Simulation summary

Crystal  Symmetry  Theory  Result
CaMg₆Zn₂  P4/mmm  r2SCAN meta-GGA  quadrupole coupling size (Zn) 5.92 MHz; highest NQR line (Zn) 1.78 MHz
NiPd6Sb  C2/m  r2SCAN meta-GGA  nearest neighbours (Ni–Pd) 2.62 Å; nearest neighbours (Pd–Pd) 2.67 Å; nearest neighbours (Pd–Sb) 2.70 Å
antifluorite Be2B  Fm-3m  r2SCAN meta-GGA  electrons per atom (filled shells, B 2p) 2.6; band centre from the Fermi level (filled shells, B 2p) -2.88 eV
Ba₂MgGa₂P₄  C2/m  r2SCAN meta-GGA  electrons per atom (filled shells, Ba 5p) 6.0; band centre from the valence band top (filled shells, Ba 5p) -13.68 eV; electrons per atom (filled shells, Ga 4s) 1.0; band centre from the valence band top (filled shells, Ga 4s) -7.58 eV; electrons per atom (filled shells, Ga 4p) 2.0; electrons per atom (filled shells, P 3p) 4.4
Cs₃BO₃  Pbam  r²SCAN + SOC  valence spin splitting 0.00 meV; valence spin splitting coefficient α 0.00 eV Å; conduction spin splitting 0.00 meV; conduction spin splitting coefficient α 0.00 eV Å
Y₃Al₄  Immm  r2SCAN meta-GGA  interband ε2 (0.5 eV) 36; interband ε2 (0.75 eV) 35; interband ε2 (1 eV) 23; interband ε2 (1.25 eV) 20; interband ε2 (1.5 eV) 21; interband ε2 (2 eV) 16
AuGaTe₂  Pna2₁  HSE06 hybrid DFT  calculated least direct gap 0.46 eV; calculated band gap with spin-orbit coupling 0.25 eV; calculated least direct gap with spin-orbit coupling 0.25 eV
CsBa(BH4)3  P21212  r2SCAN meta-GGA  mean Bader charge (Cs) 0.89 e; mean Bader charge (Ba) 1.60 e; mean Bader charge (B) 1.79 e; mean Bader charge (H) -0.65 e